bulk solid phase of AlF3 (R-3c), etch reaction AlF3(s) + 3 Hhfac(g) → Al(hfac)3(g) + 3 HF(g) by HSE06-D3(BJ)//r2SCAN+rVV10 (remark: only r2SCAN+rVV10 has a lab check's verdict) -> overall reaction energy per atom removed 1.67 eV
alpha-quartz SiO2 (P3221), F on O's site next to Sn on Si's site, charge 0, spin 1/2, about C1 symmetry, nucleus: Si with 4 O at 1.59 to 1.62 Å, 3.31 Å from the atom with the most spin by HSE06 (remark: the isotropic part lacks core polarization) -> principal ²⁹Si hyperfine value (smallest in size) -4.97 MHz, principal ²⁹Si hyperfine value (middle in size) -5.38 MHz, principal ²⁹Si hyperfine value (largest in size) -9.30 MHz
gaseous As(vinyl)3, name: trivinylarsine by ωB97M-V//ωB97X-D3(BJ) -> change in the cation's energy on relaxing from the neutral's geometry -0.76 eV
the reaction CH* → C* + H* on Al-terminated Al3Ti(110) by r2SCAN+rVV10//rev-vdW-DF2 (remark: the same calculation in rev-vdW-DF2 missed its lab check) -> activation barrier from the adsorbed reactant 1.34 eV
tetragonal (P42/nmc) ZrO2 with Sc on 6.25% of the cation sites, compensating vacancies on 1.56% of the O sites and uncompensated vacancies on 3.12% of the O sites, stress-free, one quasi-random Zr30Sc2O61 cell by r2SCAN (remark: the same calculation in r2SCAN+rVV10 missed its lab check) -> mean static permittivity (at fixed strain) 44.6, lowest principal static permittivity (at fixed strain) 20.2, middle principal static permittivity (at fixed strain) 54.1, highest principal static permittivity (at fixed strain) 59.6
(0001) surface of β-Si3N4 with 6.0 OH and 6.0 NH groups per square nanometre, reaction Ru(dmbd)(CO)3 → Ru(dmbd)(CO)2* + CO (Ru(dmbd)(CO)3 = tricarbonyl(2,3-dimethylbutadiene)ruthenium), 1.50 nm² cell, gas at 10 Pa by transition-state theory on HSE06-D3(BJ)//r2SCAN+rVV10 (remark: r2SCAN+rVV10 missed its lab check on sticking probabilities; the slab has a lower form; with estimated vibrations) -> log10 of the net rate per site in s⁻¹, ignoring competing reactions (150 °C) -12.4, log10 of the net rate per site in s⁻¹, ignoring competing reactions (250 °C) -10.3, log10 of the net rate per site in s⁻¹, ignoring competing reactions (350 °C) -8.8, log10 of the net rate per site in s⁻¹, ignoring competing reactions (450 °C) -7.7
reaction of H2O with Si(GeH3)(SiH3)2(SiH2OH) in water to give SiH2(OH)2 and SiH(GeH3)(SiH3)2, undissociated molecules at 1 mol/L in pure water, no explicit solvent by PBE0-D3(BJ)/SMD//B3LYP-D4 (remark: checked against only a few measurements) -> Gibbs energy of reaction at 25 °C -81.2 kJ/mol
Ir (iridium) (Fm-3m), Na solute by PBEsol on r2SCAN geometries (remark: the same calculation in r2SCAN missed its lab check on differences between solutes) -> equilibrium activation energy of diffusion by vacancies, from its most stable site 4.46 eV
reactant complex of the gas-phase oxidative addition RhCp + HCl → RhHCpCl, triplet by ωB97X-D3(BJ) -> entropy at 298 K and 1 bar relative to the separated reactants -103.9 J/(mol K), total Hirshfeld charge on the first reactant's atoms -0.16 e, net spin population on the first reactant's atoms 1.94
perovskite SrTiO3 with 1 Ge for Ti in 8 formula units, stress-free, space group R3, pseudocubic axes a ≤ b ≤ c, single domain at 0 K and fixed strain by PBEsol (remark: the same calculation in r2SCAN+rVV10 missed its lab check; a very soft mode makes the permittivity uncertain along one axis; functionals disagree over twofold along one direction; functionals disagree on whether it's polar; the cell is polar, so this may be a frozen ferroelectric's response; its symmetry isn't settled; omits the quantum motion that keeps real SrTiO3 non-polar) -> mean static permittivity 1260, static permittivity along a 1260, static permittivity along b 1260, static permittivity along c 1260
amorphous indium gallium oxide with an atomic In:Ga ratio of 1:5, O atom (neighbours Ga at 1.80 Å (which has 3 O), Ga at 1.91 Å (5 O), In at 2.28 Å (6 O); 2.0 Å from the defect) at an O vacancy (charge +1; the missing O was bonded to 3 Ga; nearest metals Ga at 1.7 Å, Ga at 1.9 Å, Ga at 2.2 Å, Ga at 3.4 Å and Ga at 3.5 Å) by r2SCAN (remark: a learned potential made the glass; this form is never the stable one in HSE06) -> net s spin on the atom (in its PAW sphere) 0.005 electrons, net p spin on the atom (in its PAW sphere) 0.066 electrons
decomposition of the BN adsorbate to B and N adatoms on aluminum-terminated Al3Ta(110) by rev-vdW-DF2 (remark: not checked against measurements) -> reaction energy (each species adsorbed separately) 1.45 eV